Simulation summary

Calculations on Fe5Ge2 (space group Ibam) (+1% biaxial strain in the (001) plane) with HSE yield a calculated band gap of 0.00 eV.
Calculations on LuAgS$_{2}$ (space group I4$_{1}$md, No. 109) with BEEF-vdW yield a calculated band gap of 1.14 eV.